Calculated properties

Sc2MnNi2Sn in P-3m1, constrained to the Sc2MnRu2Sn lattice by DFT (LDA) => net spin moment 0.6 Bohr magnetons per atom
MnCoPtNi in Pmmm by DFT (r2SCAN) => density of states within about 0.2 eV of the Fermi energy 0.514 states/eV per atom, average Fermi velocity 5.210 10⁵ m/s, spin polarization ratio near the Fermi energy -31.83 %, maximum site-projected spin moment 3.846 Bohr magnetons
YInO3 in R3c by MACE-MPA-0 (machine-learned potential) => bulk modulus B 145 GPa
HfPb2GeO8 in Immm, constrained to the HfSn2GeO8 lattice by DSH => theoretical Eg^dir 3.468 eV
BaSbAs in P2_1/m by hybrid DFT (HSE06) => theoretical bandgap 0.0 eV
Sn2SiGe5 in Cm, +3% biaxial strain in the (001) plane by GFN1-xTB (tight binding) => lowest zone-center optical phonon frequency (negative if imaginary) 40.33 1/cm
CsSrIrH6 in F-43m by hybrid DFT (HSE06) => average electron effective mass 0.90 m_e
Zr4AsC2S in P-6m2, on the lattice of Zr4AsN2S by hybrid DFT (HSE06) => theoretical bandgap 0.0 eV